DFT results

- La/Al co-doped SrTiO3 perovskite (4 La replacing Sr and 4 Al replacing Ti per 8 f.u.), one quasi-random cell, stress-free, space group Cc: DD-PBE0 on r2SCAN+rVV10 geometries (remark: not checked against measurements) computed band gap 4.09 eV
- P21/c ZrO2 with 3.12% of the cations replaced by Ba, charge-balanced by O vacancies at 1.56% site concentration, clamped to the polar phase's (001) plane at -3% biaxial strain, in its own lowest orientation, one quasi-random Zr31BaO63 cell: DFT-LDA (remark: not checked against measurements) computed band gap (counting any defect levels) 3.62 eV
- AbC/AcB structure of antiparallel (AP) bilayer PtS2, sites lettered from the bottom, anions in capitals: r2SCAN+rVV10 (remark: not checked against measurements) computed band gap 1.36 eV
- 3-layer stack of WSi2N4 in AbBcBbA CaAbAaC AcCbCcA stacking, sites lettered from the bottom, anions in capitals: HSE06 on r2SCAN+rVV10 geometries (remark: not checked against measurements) computed band gap 2.55 eV
- polar Pca2₁ phase of HfO2 with 3.12 cat.% Sr and compensating vacancies on 1.56% of O sites, clamped to the polar phase's (111) plane at +1% biaxial strain, in its own lowest orientation, one quasi-random Hf31SrO63 cell: r2SCAN+rVV10 (remark: not checked against measurements) computed band gap (counting any defect levels) 4.16 eV
- zinc blende GaN with Gd on 16.7% of the cation sites, stress-free, one quasi-random Ga40Gd8N48 cell: DFT-LDA (remark: the same calculation in HSE06 missed its lab check; 4f levels left out) computed band gap (counting any defect levels) 1.90 eV
- iron-doped tetragonal HfO2 (space group P42/nmc) with Fe on 18.8% of its cation sites and compensating vacancies on 4.69% of its O sites, stress-free, one quasi-random Hf26Fe6O61 cell: DFT (PBEsol) (remark: not checked against measurements; the tetragonal cell is distorted, and is tetragonal only on average) computed band gap (counting any defect levels) 0.54 eV
- rs-Al0.83Sc0.17N with 16.7 cation% In, stress-free, one quasi-random Al32Sc8In8N48 cell: HSE06 on r2SCAN+rVV10 geometries (remark: this method missed its lab check) computed band gap (counting any defect levels) 3.63 eV
- ZrO2 in the polar orthorhombic Pca2_1 phase, stress-free, uniform polarization reversal through the tetragonal structure: HSE06 on r2SCAN+rVV10 geometries computed band gap (at the transition state) 5.80 eV
- sphalerite-type Al0.75Sc0.25N with Lu occupying 8.33% of the cation sublattice, stress-free, one quasi-random Al32Sc12Lu4N48 cell: HSE06 on r2SCAN+rVV10 geometries (remark: this method missed its lab check) computed band gap (counting any defect levels) 3.92 eV
- polar orthorhombic (Pca21) Hf0.5Zr0.5O2 with Sc on 3.12% of the cation sites and P on 3.12% of the cation sites, stress-free, one quasi-random Hf15Zr15ScPO64 cell: DFT-LDA (remark: not checked against measurements) computed band gap (counting any defect levels) 3.83 eV
- o-Hf0.5Zr0.5O2 (Pca2₁, polar) with 1.56% of O sites vacant and uncompensated, (001) film at -2% biaxial strain, one quasi-random Hf16Zr16O63 cell: HSE06 on r2SCAN+rVV10 geometries (remark: not checked against measurements) computed band gap (counting any defect levels) 2.49 eV